Relaxed structures from a DFT study of the reaction PH2C(CH3)3(g) → PHC(CH3)3* + H* (dissociative adsorption; PHC(CH3)3 goes to the Ga atom and H to the Sb atom) at two bonded surface atoms (bare Ga and bare Sb) on clean GaSb(110)

They can include metastable forms and reference structures, such as a clean host or a free molecule. Learned potentials proposed many of the starting structures, and made any amorphous part.

A slab (C4Ga30H23PSb30), relaxed in r2SCAN+rVV10 with the first 24 atoms held:
88
Lattice="12.9505 0 0 0 12.2098 0 0 0 27.5" pbc="T T F"
H 2.158 3.586 6
H 6.475 3.586 6
H 10.792 3.586 6
H 2.158 9.691 6
H 6.475 9.691 6
H 10.792 9.691 6
H 0 0.906 6.122
H 4.317 0.906 6.122
H 8.634 0.906 6.122
H 0 7.011 6.122
H 4.317 7.011 6.122
H 8.634 7.011 6.122
Ga 0 0 7.404
Ga 4.317 0 7.404
Ga 8.634 0 7.404
Sb 2.158 4.579 7.404
Sb 6.475 4.579 7.404
Sb 10.792 4.579 7.404
Ga 0 6.105 7.404
Ga 4.317 6.105 7.404
Ga 8.634 6.105 7.404
Sb 2.158 10.684 7.404
Sb 6.475 10.684 7.404
Sb 10.792 10.684 7.404
Ga 2.158 2.975 9.521
Ga 6.476 2.974 9.52
Ga 10.791 2.973 9.52
Ga 2.163 9.075 9.516
Ga 6.471 9.076 9.518
Ga 10.792 9.074 9.515
Sb 0 1.447 9.573
Sb 4.317 1.449 9.574
Sb 8.633 1.445 9.575
Sb 4.317 7.546 9.579
Sb 0.001 7.553 9.575
Sb 8.632 7.554 9.574
Sb 2.158 4.482 11.709
Sb 6.476 4.485 11.704
Sb 10.792 4.49 11.704
Ga 0.003 6.018 11.708
Ga 4.316 6.014 11.713
Ga 8.631 6.019 11.707
Sb 2.161 10.579 11.706
Sb 6.471 10.576 11.712
Sb 10.791 10.572 11.708
Ga 4.317 12.117 11.701
Ga 8.633 12.105 11.697
Ga 12.948 12.105 11.693
Sb -0.001 1.467 13.822
Sb 4.316 1.483 13.833
Sb 8.629 1.473 13.824
Ga 2.15 3.012 13.933
Ga 6.477 3.02 13.929
Ga 10.791 3.001 13.914
Sb 4.314 7.522 13.872
Sb 0.008 7.56 13.868
Sb 8.627 7.563 13.865
Ga 2.18 9.091 13.924
Ga 6.451 9.088 13.933
Ga 10.793 9.094 13.932
Ga 0.016 5.547 15.546
Ga 8.635 5.553 15.542
Ga 4.317 11.699 15.511
Ga 8.663 11.701 15.509
Ga 12.932 11.694 15.507
Ga 4.314 5.748 15.828
Sb 2.166 4.244 16.276
Sb 6.474 4.263 16.268
Sb 10.798 4.259 16.273
Sb 2.148 10.419 16.253
Sb 6.493 10.431 16.255
Sb 10.795 10.386 16.281
H 4.584 8.546 17.604
P 4.118 7.224 17.782
H 2.762 7.485 18.065
H 6.752 6.198 18.627
H 4.771 4.636 19.051
H 6.654 7.904 19.097
C 4.813 6.782 19.444
C 6.338 6.893 19.359
H 3.301 5.252 19.82
C 4.388 5.352 19.781
H 4.544 8.795 20.24
H 6.767 6.644 20.333
C 4.271 7.767 20.482
H 3.185 7.708 20.564
H 4.787 5.08 20.762
H 4.697 7.526 21.46

A slab (C4Ga30H23PSb30), relaxed in r2SCAN+rVV10 with the first 24 atoms held:
88
Lattice="12.9505 0 0 0 12.2098 0 0 0 27.5" pbc="T T F"
H 2.158 3.586 6
H 6.475 3.586 6
H 10.792 3.586 6
H 2.158 9.691 6
H 6.475 9.691 6
H 10.792 9.691 6
H 0 0.906 6.122
H 4.317 0.906 6.122
H 8.634 0.906 6.122
H 0 7.011 6.122
H 4.317 7.011 6.122
H 8.634 7.011 6.122
Ga 0 0 7.404
Ga 4.317 0 7.404
Ga 8.634 0 7.404
Sb 2.158 4.579 7.404
Sb 6.475 4.579 7.404
Sb 10.792 4.579 7.404
Ga 0 6.105 7.404
Ga 4.317 6.105 7.404
Ga 8.634 6.105 7.404
Sb 2.158 10.684 7.404
Sb 6.475 10.684 7.404
Sb 10.792 10.684 7.404
Ga 2.159 2.974 9.515
Ga 6.474 2.977 9.523
Ga 10.793 2.973 9.52
Ga 2.165 9.074 9.517
Ga 6.47 9.072 9.512
Ga 10.789 9.073 9.514
Sb 0 1.446 9.574
Sb 4.317 1.448 9.573
Sb 8.633 1.449 9.572
Sb 4.317 7.542 9.589
Sb 0.001 7.557 9.572
Sb 8.631 7.55 9.576
Sb 2.159 4.49 11.693
Sb 6.474 4.485 11.711
Sb 10.798 4.489 11.703
Ga 0.003 6.023 11.703
Ga 4.319 6.022 11.74
Ga 8.634 6.014 11.709
Sb 2.16 10.577 11.708
Sb 6.472 10.577 11.698
Sb 10.786 10.571 11.706
Ga 4.318 12.115 11.699
Ga 8.632 12.108 11.693
Ga 12.945 12.1 11.693
Sb 0.001 1.454 13.827
Sb 4.316 1.482 13.827
Sb 8.635 1.482 13.816
Ga 2.147 3.003 13.892
Ga 6.477 3.02 13.938
Ga 10.799 3.001 13.914
Sb 4.314 7.537 13.905
Sb 0.006 7.562 13.864
Sb 8.625 7.558 13.866
Ga 2.175 9.097 13.93
Ga 6.458 9.094 13.914
Ga 10.79 9.093 13.932
Ga 12.943 5.545 15.532
Ga 8.615 5.552 15.549
Ga 0.006 11.679 15.52
Ga 4.323 11.7 15.505
Ga 8.676 11.704 15.489
Ga 4.304 5.743 15.831
Sb 2.137 4.223 16.235
Sb 6.508 10.437 16.222
Sb 6.462 4.255 16.283
Sb 10.782 4.259 16.274
Sb 2.172 10.399 16.271
Sb 10.801 10.387 16.278
H 6.702 7.749 18.066
P 3.983 6.573 18.156
H 2.677 7.043 18.418
H 4.712 9.403 18.384
H 3.873 5.31 18.775
H 6.78 6.278 19.055
C 6.484 7.33 19.05
C 5.008 7.502 19.415
C 4.598 8.973 19.379
H 3.561 9.105 19.694
H 7.1 7.858 19.784
H 5.239 9.54 20.059
C 4.729 6.914 20.8
H 5.043 5.871 20.866
H 3.67 6.974 21.058
H 5.289 7.485 21.547
